Calculated properties

In₃Ga₂AsSb₄ (space group R3m, rhombohedral), -1.5% uniaxial strain along [0001]
functional: HSE06
theoretical smallest direct gap: 0.204 eV
energy relative to the unstrained cell: 2.027 meV/atom
uniaxial stress, positive in tension: -1.391 GPa

Sc₃Pb (space group P6₃/mmc, hexagonal)
functional: r2SCAN
theoretical band gap: 0.00 eV

ZnPt₂In (space group Pmm2, orthorhombic), -0.5% biaxial strain in the (010) plane
functional: r2SCAN+SOC
density of states within about 0.2 eV of the Fermi level: 0.262 states/eV per atom
mean Fermi velocity: 10.68 10⁵ m/s
energy relative to the unstrained cell: 0.576 meV/atom
mean in-plane stress, positive in tension: -1.250 GPa

CsAsSTe (space group R3m, rhombohedral)
functional: PBEsol
lowest optical phonon at the zone centre (negative if imaginary): 34.19 cm⁻¹
mean electronic relative permittivity: 12.61
long-wavelength refractive index (mean over directions): 3.551